Crystal  Method  Pt height above the topmost atoms of the clean surface [Å]  Shift of Pt from its lattice site [Å]  Closest platinum–silicon contact distance [Å]  Closest platinum–titanium contact distance [Å]  q_Bader(Pt) [e]  Largest host-lattice atomic displacement u_max [Å]
Pt in place of one Ti atom 3.8 Å below the Si/Ti-terminated Ti5Si3(0001) surface  rev-vdW-DF2  -3.80  0.05  2.57  2.63  -1.44  0.06